[HSE06] SrMgZn4 [P6/mmm] (remark: without LO-TO splitting): top optical phonon = 218 cm-1
[SevenNet-l3i5 (machine-learned potential)] KAg2PSe4 [I-42m] (remark: without LO-TO splitting): top optical phonon = 372 cm-1
[r2SCAN] Sb2ScAlO6 [R3m] (remark: without LO-TO splitting): top optical phonon = 760 cm-1
[r2SCAN] potassium sulfhydrate [P2_1/m] (remark: without LO-TO splitting): top optical phonon = 2651 cm-1
[PBEsol] AlB2-type ScZn2, -3% biaxial strain in the (0001) plane (remark: without LO-TO splitting): top optical phonon = 260 cm-1
[r2SCAN] Rb4AuI3 [Cmmm], at 2 GPa (remark: without LO-TO splitting): top optical phonon = 113 cm-1
[HSE06] barium hexafluorostannate [Fm-3m], +1.6% biaxial strain in the (001) plane (remark: without LO-TO splitting): top optical phonon = 590 cm-1
[PBEsol] ZrAlSb2 [Amm2] (remark: without LO-TO splitting): top optical phonon = 287 cm-1